At the r²SCAN level, Ca4In2O in I41/amd shows a density of 4.03 g/cm³, an energy above competing phases of 24 meV/atom, a cohesive energy of 3.55 eV/atom and a states at Fermi level of 0.14 per eV per atom.